{"formula": "Mo (molybdenum)", "sg": "Im3̄m", "xc": "RPBE on rescaled r2SCAN geometries", "remark": "not checked against measurements", "bulk ballistic conductance per unit area along [001] at 300 K [×10¹⁵ S/m²]": 1.25}
{"formula": "R3m-phase InGaZnO₄ doped on the In site at Al/(Al + In) = 11.1 at.% (1.4×10²¹ Al atoms/cm³)", "case": "periodically doped crystal, Ga and Zn segregated by layer, neutral dopants, cell held at the pristine r2SCAN size and shape, no spin-orbit interaction", "xc": "LAK on r2SCAN geometries", "remark": "not checked against measurements", "CB group velocity divided by that of the pristine host, corrected for supercell folding and taken at the level one electron per impurity atom would reach": 0.99, "spectral weight of the unfolded conduction band at the level corresponding to one electron per dopant [%]": 98, "site-projected CB weight on Al (at the filling level for 1 electron/dopant) [%]": 0.7, "projected weight of the undoped conduction band on the atom to be replaced, at the level one electron per dopant would reach [%]": 2.9}